Simulation summary

formula  symmetry  system  functional  calculated minimum direct energy gap [eV]
MgHg2Be2Te5  R3m  at 2 GPa  DFT-HSE06  1.459